Relaxed structures from a DFT study of interstitial B at the 1/2⟨110⟩ 60° dislocation in Pt (Fm-3m)

They can include metastable forms and reference structures, such as a clean host or a free molecule. Learned potentials proposed many of the starting structures, and made any amorphous part.

The defect in the dipole's cell (BPt630), relaxed in PBEsol with the first 420 atoms held:
631
Lattice="42.2779 0 -0.6929 1.1936 27.1104 0.6847 0 0 8.3149" pbc="T T T"
Pt 24.826 0.915 -0.37
Pt 19.886 1.14 -0.294
Pt 26.504 3.087 -0.287
Pt 40.86 10.074 -0.264
Pt 14.929 1.365 -0.198
Pt 28.166 5.28 -0.194
Pt 23.306 5.441 -0.23
Pt 25.012 7.633 -0.173
Pt 39.349 7.726 -0.17
Pt 41.211 3.319 -0.053
Pt 33.006 5.25 -0.098
Pt 37.839 5.403 -0.083
Pt 29.799 7.508 -0.136
Pt 34.577 7.553 -0.115
Pt 31.403 9.778 -0.118
Pt 26.667 9.852 -0.117
Pt 23.578 12.271 -0.046
Pt 25.168 14.496 0.01
Pt 20.491 14.74 0.061
Pt 22.11 16.962 0.119
Pt 6.497 8.136 0.16
Pt 23.827 19.183 0.162
Pt 19.104 19.406 0.208
Pt 20.867 21.591 0.25
Pt 3.283 10.302 0.276
Pt 22.611 23.738 0.27
Pt 24.325 25.874 0.278
Pt 1.832 7.935 0.397
Pt 19.376 26.111 0.375
Pt 3.902 3.552 0.641
Pt 0.425 5.613 0.55
Pt 2.385 1.282 0.67
Pt 5.384 5.79 0.67
Pt 7.409 1.505 0.841
Pt 22.359 1.022 1.047
Pt 17.409 1.259 1.143
Pt 24.053 3.176 1.091
Pt 12.444 1.446 1.191
Pt 19.124 3.394 1.151
Pt 9.064 3.68 1.159
Pt 30.59 5.237 1.244
Pt 25.738 5.352 1.16
Pt 20.866 5.542 1.173
Pt 15.929 5.752 1.247
Pt 27.405 7.556 1.227
Pt 22.625 7.728 1.214
Pt 41.734 7.829 1.162
Pt 38.498 9.97 1.181
Pt 14.135 3.605 1.255
Pt 35.419 5.313 1.308
Pt 40.266 5.507 1.277
Pt 10.762 5.854 1.346
Pt 32.19 7.507 1.269
Pt 36.963 7.631 1.253
Pt 17.899 7.949 1.26
Pt 13.284 8.148 1.343
Pt 29.034 9.793 1.27
Pt 24.306 9.941 1.27
Pt 19.616 10.17 1.302
Pt 25.925 12.167 1.324
Pt 42.171 1.156 1.377
Pt 8.763 8.133 1.436
Pt 14.958 10.408 1.369
Pt 21.236 12.392 1.36
Pt 16.558 12.638 1.411
Pt 22.828 14.614 1.423
Pt 7.009 26.345 1.436
Pt 10.299 10.499 1.458
Pt 11.866 12.784 1.473
Pt 18.149 14.861 1.467
Pt 13.451 15.044 1.499
Pt 8.742 15.061 1.545
Pt 24.44 16.837 1.476
Pt 19.773 17.083 1.526
Pt 15.062 17.283 1.539
Pt 10.327 17.362 1.539
Pt 7.154 19.589 1.536
Pt 3.893 21.74 1.505
Pt 8.726 21.892 1.52
Pt 5.439 24.047 1.453
Pt 5.625 10.413 1.583
Pt 7.17 12.741 1.56
Pt 4.032 14.919 1.631
Pt 5.595 17.263 1.58
Pt 21.477 19.298 1.577
Pt 16.719 19.502 1.596
Pt 11.931 19.631 1.558
Pt 23.322 21.483 1.603
Pt 13.566 21.857 1.617
Pt 10.327 24.161 1.561
Pt 4.186 8.041 1.68
Pt 0.937 10.184 1.742
Pt 2.468 12.557 1.679
Pt 18.426 21.693 1.653
Pt 20.14 23.853 1.695
Pt 15.229 24.049 1.711
Pt 21.849 25.993 1.715
Pt 11.971 26.372 1.709
Pt 16.908 26.219 1.792
Pt 2.878 5.714 1.933
Pt 1.406 3.435 2.005
Pt 4.893 1.414 2.082
Pt 6.46 3.672 2.175
Pt 24.826 0.915 2.402
Pt 19.886 1.14 2.478
Pt 9.943 1.492 2.474
Pt 26.504 3.087 2.484
Pt 21.594 3.28 2.498
Pt 23.306 5.441 2.541
Pt 40.859 10.074 2.507
Pt 14.929 1.365 2.573
Pt 16.637 3.508 2.587
Pt 28.166 5.28 2.577
Pt 18.411 5.65 2.59
Pt 8.079 5.824 2.644
Pt 29.799 7.508 2.636
Pt 25.012 7.633 2.599
Pt 39.349 7.726 2.602
Pt 20.252 7.835 2.617
Pt 41.211 3.319 2.719
Pt 11.615 3.668 2.662
Pt 33.006 5.25 2.674
Pt 37.839 5.403 2.688
Pt 13.394 5.828 2.683
Pt 34.577 7.553 2.657
Pt 15.576 8.061 2.684
Pt 31.403 9.778 2.654
Pt 26.667 9.852 2.654
Pt 21.955 10.049 2.667
Pt 17.285 10.295 2.717
Pt 23.578 12.271 2.726
Pt 11.017 8.177 2.773
Pt 12.629 10.482 2.798
Pt 18.898 12.518 2.77
Pt 14.214 12.732 2.826
Pt 25.168 14.496 2.782
Pt 20.491 14.74 2.833
Pt 4.534 26.236 2.789
Pt 6.497 8.136 2.932
Pt 7.97 10.47 2.898
Pt 9.519 12.784 2.899
Pt 15.803 14.967 2.87
Pt 11.096 15.078 2.904
Pt 22.11 16.962 2.891
Pt 17.423 17.193 2.923
Pt 7.96 17.331 2.938
Pt 12.695 17.344 2.923
Pt 23.827 19.183 2.934
Pt 4.767 19.512 2.939
Pt 9.541 19.634 2.925
Pt 6.312 21.83 2.886
Pt 11.142 21.902 2.95
Pt 7.883 24.131 2.87
Pt 9.486 26.403 2.935
Pt 3.283 10.302 3.048
Pt 4.817 12.664 3.001
Pt 6.387 15.004 2.968
Pt 3.231 17.173 3.01
Pt 19.104 19.406 2.98
Pt 14.325 19.58 2.967
Pt 20.867 21.591 3.021
Pt 15.994 21.783 3.035
Pt 22.611 23.738 3.042
Pt 12.779 24.121 3.044
Pt 24.325 25.874 3.05
Pt 17.681 23.958 3.103
Pt 19.376 26.111 3.147
Pt 1.832 7.935 3.169
Pt 14.443 26.308 3.173
Pt 0.425 5.613 3.322
Pt 2.385 1.282 3.441
Pt 3.902 3.552 3.412
Pt 5.385 5.79 3.442
Pt 7.409 1.505 3.613
Pt 22.359 1.022 3.818
Pt 17.409 1.259 3.915
Pt 24.053 3.176 3.863
Pt 19.124 3.394 3.923
Pt 9.064 3.68 3.931
Pt 25.738 5.352 3.931
Pt 20.866 5.543 3.944
Pt 41.734 7.829 3.933
Pt 12.444 1.446 3.963
Pt 14.135 3.605 4.027
Pt 30.59 5.237 4.016
Pt 40.266 5.507 4.048
Pt 15.929 5.752 4.018
Pt 32.19 7.507 4.04
Pt 27.405 7.556 3.998
Pt 36.963 7.631 4.025
Pt 22.625 7.728 3.986
Pt 17.9 7.949 4.032
Pt 29.034 9.793 4.042
Pt 24.306 9.941 4.042
Pt 38.498 9.97 3.953
Pt 42.171 1.156 4.149
Pt 35.419 5.313 4.079
Pt 10.763 5.854 4.118
Pt 13.284 8.148 4.114
Pt 19.616 10.17 4.074
Pt 14.958 10.408 4.14
Pt 25.925 12.167 4.095
Pt 21.236 12.392 4.132
Pt 8.763 8.133 4.208
Pt 10.299 10.499 4.23
Pt 16.558 12.638 4.183
Pt 11.866 12.784 4.245
Pt 22.828 14.614 4.195
Pt 18.149 14.861 4.239
Pt 24.44 16.837 4.247
Pt 5.439 24.047 4.225
Pt 7.009 26.345 4.208
Pt 7.17 12.741 4.331
Pt 13.451 15.044 4.271
Pt 8.742 15.061 4.316
Pt 19.773 17.083 4.298
Pt 15.062 17.283 4.311
Pt 10.327 17.362 4.311
Pt 21.477 19.298 4.349
Pt 7.153 19.589 4.308
Pt 11.931 19.631 4.33
Pt 3.893 21.74 4.277
Pt 8.726 21.892 4.292
Pt 10.327 24.161 4.332
Pt 5.625 10.413 4.355
Pt 2.468 12.557 4.45
Pt 4.032 14.919 4.403
Pt 5.595 17.263 4.352
Pt 16.719 19.502 4.367
Pt 23.322 21.483 4.375
Pt 18.426 21.693 4.425
Pt 13.566 21.857 4.389
Pt 4.186 8.041 4.452
Pt 0.937 10.184 4.514
Pt 20.14 23.853 4.467
Pt 15.229 24.049 4.482
Pt 21.849 25.992 4.487
Pt 11.971 26.372 4.48
Pt 16.908 26.219 4.564
Pt 2.878 5.714 4.705
Pt 1.406 3.435 4.777
Pt 4.894 1.414 4.854
Pt 6.46 3.672 4.947
Pt 24.826 0.915 5.174
Pt 19.886 1.14 5.25
Pt 9.943 1.492 5.246
Pt 14.929 1.365 5.345
Pt 26.504 3.087 5.256
Pt 21.594 3.28 5.27
Pt 28.166 5.28 5.349
Pt 23.306 5.441 5.313
Pt 40.859 10.074 5.279
Pt 16.638 3.508 5.359
Pt 11.615 3.668 5.433
Pt 33.006 5.25 5.445
Pt 18.412 5.65 5.362
Pt 8.079 5.824 5.416
Pt 29.799 7.508 5.408
Pt 25.012 7.633 5.37
Pt 34.577 7.553 5.428
Pt 39.349 7.726 5.373
Pt 20.252 7.835 5.389
Pt 31.403 9.778 5.425
Pt 26.667 9.852 5.426
Pt 21.955 10.049 5.439
Pt 41.211 3.319 5.491
Pt 37.839 5.403 5.46
Pt 13.394 5.828 5.455
Pt 15.576 8.061 5.456
Pt 11.017 8.177 5.545
Pt 17.285 10.295 5.489
Pt 23.578 12.271 5.498
Pt 18.898 12.518 5.542
Pt 12.629 10.482 5.569
Pt 14.214 12.732 5.597
Pt 25.168 14.495 5.554
Pt 20.491 14.74 5.604
Pt 15.803 14.967 5.641
Pt 7.883 24.131 5.642
Pt 4.534 26.236 5.56
Pt 6.497 8.136 5.703
Pt 7.97 10.47 5.67
Pt 9.519 12.784 5.67
Pt 6.387 15.004 5.739
Pt 11.096 15.078 5.675
Pt 22.11 16.962 5.663
Pt 17.423 17.193 5.695
Pt 7.96 17.331 5.71
Pt 12.695 17.344 5.695
Pt 23.827 19.183 5.705
Pt 4.767 19.512 5.711
Pt 9.541 19.634 5.697
Pt 14.325 19.58 5.739
Pt 6.312 21.83 5.658
Pt 11.142 21.902 5.722
Pt 9.486 26.403 5.706
Pt 3.283 10.302 5.819
Pt 4.817 12.664 5.772
Pt 3.231 17.173 5.782
Pt 19.104 19.406 5.751
Pt 20.867 21.591 5.793
Pt 15.994 21.783 5.807
Pt 22.61 23.738 5.813
Pt 12.779 24.121 5.815
Pt 24.325 25.874 5.822
Pt 1.832 7.935 5.94
Pt 17.68 23.958 5.875
Pt 19.376 26.111 5.919
Pt 14.443 26.308 5.944
Pt 0.425 5.613 6.093
Pt 2.385 1.282 6.213
Pt 3.902 3.552 6.184
Pt 5.385 5.79 6.213
Pt 7.409 1.505 6.384
Pt 22.359 1.022 6.59
Pt 24.053 3.176 6.634
Pt 17.409 1.259 6.687
Pt 12.444 1.446 6.735
Pt 19.124 3.394 6.695
Pt 9.064 3.68 6.702
Pt 25.738 5.352 6.703
Pt 20.866 5.543 6.716
Pt 41.734 7.829 6.705
Pt 38.498 9.97 6.725
Pt 14.135 3.605 6.798
Pt 30.59 5.237 6.788
Pt 40.266 5.507 6.82
Pt 15.929 5.752 6.79
Pt 32.19 7.507 6.812
Pt 27.405 7.556 6.77
Pt 36.963 7.631 6.797
Pt 22.625 7.728 6.758
Pt 17.9 7.949 6.803
Pt 29.034 9.793 6.814
Pt 24.306 9.941 6.814
Pt 19.616 10.17 6.846
Pt 42.171 1.156 6.921
Pt 35.419 5.313 6.851
Pt 10.762 5.854 6.889
Pt 13.284 8.148 6.886
Pt 14.958 10.408 6.912
Pt 25.925 12.167 6.867
Pt 21.236 12.392 6.904
Pt 8.763 8.133 6.98
Pt 10.299 10.499 7.002
Pt 16.558 12.638 6.954
Pt 11.866 12.784 7.017
Pt 22.828 14.614 6.966
Pt 18.149 14.861 7.011
Pt 13.451 15.044 7.042
Pt 24.44 16.837 7.019
Pt 3.893 21.74 7.048
Pt 5.439 24.047 6.996
Pt 7.009 26.345 6.979
Pt 5.625 10.413 7.126
Pt 7.17 12.741 7.103
Pt 8.742 15.061 7.088
Pt 19.773 17.083 7.07
Pt 5.595 17.263 7.123
Pt 15.062 17.283 7.083
Pt 10.327 17.362 7.083
Pt 21.477 19.298 7.12
Pt 16.719 19.502 7.139
Pt 7.153 19.589 7.08
Pt 11.931 19.631 7.101
Pt 23.322 21.483 7.147
Pt 8.726 21.892 7.063
Pt 10.327 24.161 7.104
Pt 4.186 8.041 7.224
Pt 2.468 12.557 7.222
Pt 4.032 14.919 7.174
Pt 18.426 21.693 7.196
Pt 13.566 21.857 7.16
Pt 20.14 23.853 7.239
Pt 0.937 10.184 7.286
Pt 15.229 24.049 7.254
Pt 21.849 25.992 7.259
Pt 16.908 26.219 7.336
Pt 11.971 26.372 7.252
Pt 1.406 3.435 7.549
Pt 2.878 5.714 7.477
Pt 4.893 1.414 7.625
Pt 6.46 3.672 7.718
Pt 9.943 1.492 8.018
Pt 21.594 3.28 8.042
Pt 16.637 3.508 8.131
Pt 18.411 5.65 8.134
Pt 11.615 3.668 8.205
Pt 8.079 5.824 8.187
Pt 13.393 5.828 8.227
Pt 20.252 7.835 8.16
Pt 15.576 8.061 8.227
Pt 21.955 10.049 8.211
Pt 11.017 8.177 8.317
Pt 17.285 10.295 8.261
Pt 12.629 10.482 8.341
Pt 18.898 12.518 8.314
Pt 4.533 26.236 8.332
Pt 7.97 10.47 8.442
Pt 14.214 12.732 8.369
Pt 9.519 12.784 8.442
Pt 15.803 14.967 8.413
Pt 11.096 15.078 8.447
Pt 6.312 21.83 8.429
Pt 7.883 24.131 8.414
Pt 4.817 12.664 8.544
Pt 6.387 15.004 8.511
Pt 17.423 17.193 8.467
Pt 7.96 17.331 8.482
Pt 12.695 17.344 8.467
Pt 4.767 19.512 8.483
Pt 9.541 19.634 8.468
Pt 14.325 19.58 8.511
Pt 11.142 21.902 8.493
Pt 9.485 26.403 8.478
Pt 3.231 17.173 8.554
Pt 15.994 21.783 8.578
Pt 17.68 23.958 8.647
Pt 12.779 24.121 8.587
Pt 14.443 26.308 8.716
Pt 29.755 0.791 -0.297
Pt 42.4 12.441 -0.336
Pt 39.267 14.582 -0.265
Pt 36.133 9.872 -0.159
Pt 37.702 12.211 -0.215
Pt 31.411 2.982 -0.129
Pt 28.276 12.093 -0.077
Pt 32.985 12.075 -0.122
Pt 29.862 14.352 -0.051
Pt 34.563 14.385 -0.14
Pt 34.728 0.792 0.008
Pt 39.683 1.033 0.015
Pt 36.294 3.094 -0.024
Pt 31.433 16.635 -0.04
Pt 32.974 19 -0.011
Pt 26.77 16.725 0.053
Pt 28.451 18.984 0.076
Pt 30.922 21.293 0.08
Pt 25.792 21.379 0.169
Pt 27.588 23.542 0.168
Pt 32.645 23.482 0.239
Pt 29.278 25.715 0.224
Pt 34.321 25.636 0.615
Pt 37.83 23.58 0.819
Pt 42.809 23.831 0.785
Pt 39.344 25.856 0.767
Pt 36.372 21.333 0.894
Pt 41.341 21.535 0.889
Pt 27.285 0.841 1.017
Pt 39.916 19.212 1.035
Pt 28.954 3.027 1.148
Pt 40.052 12.328 1.113
Pt 41.612 14.701 1.059
Pt 38.455 16.833 1.137
Pt 35.342 12.123 1.225
Pt 36.922 14.444 1.181
Pt 32.252 0.74 1.277
Pt 33.854 3.009 1.335
Pt 33.768 9.807 1.255
Pt 30.63 12.059 1.29
Pt 32.21 14.349 1.294
Pt 33.766 16.655 1.287
Pt 35.244 18.983 1.254
Pt 37.196 0.9 1.417
Pt 38.745 3.202 1.356
Pt 27.513 14.402 1.367
Pt 29.1 16.652 1.395
Pt 30.72 18.959 1.415
Pt 2.049 26.113 1.41
Pt 26.155 19.067 1.506
Pt 28.282 21.306 1.502
Pt 33.593 21.318 1.5
Pt 30.094 23.495 1.522
Pt 2.386 19.417 1.593
Pt 25.094 23.628 1.605
Pt 26.799 25.777 1.62
Pt 0.873 17.068 1.685
Pt 31.767 25.688 1.699
Pt 35.246 23.446 2.081
Pt 36.83 25.713 2.143
Pt 41.834 25.988 2.126
Pt 40.325 23.706 2.201
Pt 42.286 19.314 2.343
Pt 38.87 21.426 2.302
Pt 42.4 12.441 2.435
Pt 40.799 16.959 2.447
Pt 29.756 0.787 2.478
Pt 39.266 14.582 2.507
Pt 37.558 19.096 2.513
Pt 31.411 2.981 2.642
Pt 36.134 9.871 2.613
Pt 32.985 12.072 2.649
Pt 37.701 12.211 2.561
Pt 34.563 14.38 2.627
Pt 36.122 16.69 2.587
Pt 36.292 3.092 2.748
Pt 28.276 12.092 2.695
Pt 29.861 14.351 2.72
Pt 31.431 16.633 2.732
Pt 32.986 18.984 2.732
Pt 34.725 0.788 2.78
Pt 39.68 1.032 2.786
Pt 26.77 16.725 2.824
Pt 28.454 18.984 2.848
Pt 30.808 21.283 2.836
Pt 2.989 23.943 2.84
Pt 25.782 21.378 2.943
Pt 1.479 21.64 2.923
Pt 27.585 23.54 2.937
Pt 32.613 23.505 2.984
Pt 29.277 25.712 2.995
Pt 1.681 14.814 3.076
Pt 34.315 25.632 3.383
Pt 39.336 25.852 3.536
Pt 37.809 23.57 3.591
Pt 42.803 23.829 3.554
Pt 36.328 21.337 3.654
Pt 41.321 21.534 3.652
Pt 27.286 0.838 3.789
Pt 41.611 14.702 3.831
Pt 39.915 19.206 3.8
Pt 28.954 3.025 3.919
Pt 40.053 12.328 3.885
Pt 38.454 16.83 3.906
Pt 32.252 0.738 4.049
Pt 33.768 9.805 4.027
Pt 35.343 12.123 3.996
Pt 36.918 14.456 3.954
Pt 35.262 18.932 4.016
Pt 33.853 3.008 4.106
Pt 38.743 3.201 4.127
Pt 30.629 12.057 4.062
Pt 32.208 14.342 4.064
Pt 27.513 14.402 4.139
Pt 33.767 16.634 4.053
Pt 37.196 0.899 4.188
Pt 29.1 16.651 4.167
Pt 30.73 18.955 4.184
Pt 2.047 26.113 4.181
Pt 26.155 19.065 4.278
Pt 28.26 21.303 4.277
Pt 33.278 21.32 4.266
Pt 30.087 23.493 4.295
Pt 2.386 19.417 4.365
Pt 25.093 23.628 4.377
Pt 26.8 25.776 4.392
Pt 0.872 17.069 4.456
Pt 31.771 25.679 4.477
Pt 35.216 23.463 4.851
Pt 36.834 25.712 4.913
Pt 41.839 25.991 4.896
Pt 40.334 23.714 4.969
Pt 42.285 19.316 5.114
Pt 38.893 21.428 5.064
Pt 42.4 12.441 5.207
Pt 40.798 16.959 5.219
Pt 29.757 0.784 5.25
Pt 37.7 12.216 5.33
Pt 39.265 14.581 5.279
Pt 37.589 19.073 5.285
B 34.912 20.629 5.303
Pt 31.41 2.981 5.413
Pt 36.134 9.873 5.385
Pt 32.985 12.072 5.421
Pt 34.56 14.377 5.403
Pt 36.117 16.686 5.375
Pt 36.293 3.093 5.519
Pt 28.276 12.091 5.466
Pt 29.86 14.349 5.492
Pt 31.432 16.623 5.503
Pt 32.968 18.943 5.524
Pt 34.727 0.79 5.551
Pt 39.686 1.036 5.557
Pt 26.771 16.725 5.596
Pt 28.454 18.982 5.62
Pt 30.773 21.28 5.637
Pt 2.989 23.943 5.61
Pt 25.784 21.378 5.717
Pt 1.472 21.64 5.691
Pt 27.586 23.539 5.711
Pt 1.681 14.813 5.847
Pt 32.6 23.498 5.794
Pt 29.279 25.709 5.768
Pt 34.322 25.632 6.161
Pt 42.809 23.831 6.326
Pt 39.357 25.866 6.309
Pt 41.328 21.535 6.427
Pt 37.86 23.601 6.36
Pt 36.461 21.355 6.459
Pt 27.285 0.84 6.559
Pt 41.611 14.702 6.602
Pt 39.92 19.208 6.579
Pt 28.953 3.027 6.69
Pt 40.053 12.328 6.656
Pt 36.919 14.458 6.731
Pt 38.456 16.833 6.684
Pt 32.253 0.741 6.82
Pt 33.768 9.806 6.799
Pt 30.63 12.059 6.834
Pt 35.342 12.125 6.768
Pt 32.21 14.347 6.839
Pt 33.769 16.65 6.838
Pt 35.255 18.983 6.81
Pt 33.854 3.01 6.878
Pt 38.746 3.203 6.899
Pt 27.513 14.402 6.911
Pt 29.101 16.651 6.938
Pt 37.201 0.904 6.961
Pt 30.725 18.954 6.965
Pt 2.051 26.114 6.952
Pt 26.155 19.066 7.05
Pt 2.386 19.417 7.135
Pt 28.294 21.307 7.058
Pt 33.582 21.328 7.056
Pt 30.09 23.495 7.08
Pt 25.093 23.629 7.148
Pt 0.872 17.069 7.228
Pt 26.801 25.776 7.163
Pt 31.778 25.675 7.255
Pt 35.271 23.464 7.63
Pt 40.342 23.711 7.748
Pt 36.843 25.723 7.685
Pt 41.843 25.991 7.67
Pt 42.288 19.315 7.887
Pt 38.901 21.424 7.857
Pt 40.799 16.959 7.992
Pt 36.119 16.705 8.144
Pt 37.565 19.095 8.071
Pt 2.991 23.943 8.383
Pt 1.477 21.64 8.462
Pt 1.681 14.813 8.619
